DFT results

With rev-vdW-DF2, we obtain for *CH₃CH → *CH₂CH + *H over Mo(110) (remark: not checked against measurements) a ΔE_rxn (species adsorbed separately) of -0.67 eV. With r²SCAN+rVV10//rev-vdW-DF2, we obtain for *CH₃C(CH₂)CH₃ → *CH₃C(CH)CH₃ + *H over Ru(101̄5) (remark: not checked against measurements) a ΔE_rxn (species adsorbed separately) of -0.13 eV. With HSE06-D3(BJ)//r²SCAN+rVV10, we obtain for the etch step (*O)3SiF + HF(g) + HF(g) → (*O)2SiF2 + *OH + HF(g) (HF breaking the Si-O back bond, with a second HF as the proton's relay) on amorphous SiO₂ with a free OH density of 1.4 nm⁻² (Si site, starting coordination 1 F (1.58 Å) + 3 O (1.63, 1.63, 1.65 Å), rupture of the 1.65 Å bond, lateral cell area 1.45 nm²) (remark: not checked against measurements; one patch of a glass that a learned potential made; one site of one small amorphous model; other bonds change too; the surface is metastable, as it has a lower form) a reaction energy from separated reactants to separated products of -2.00 eV, a ΔE_rxn from isolated reactants to adsorbed products (before desorption) of -2.44 eV and an E_des of the gaseous product of 0.44 eV. Calculations on H loss from SiHI₂* to give SiI₂* and H* on the Si-terminated (101̄1) facet of hexagonal-phase MoSi₂ with RPBE//rev-vdW-DF2 (remark: not checked against measurements; the surface itself rearranges; an adsorbate has partly split) yield a ΔE_rxn (species adsorbed separately) of -0.58 eV. With r²SCAN+rVV10//rev-vdW-DF2, we obtain for decomposition of adsorbed CHCNH to adsorbed CNH and adsorbed CH on the Rh(111) surface (remark: not checked against measurements; the slab's lower magnetic state isn't used) a ΔE_rxn (species adsorbed separately) of -0.57 eV.